Li2MgHfO4 (I-4m2); the RPA on the volume (on r2SCAN's orbitals); V0 (RPA) 9.76 Å³/atom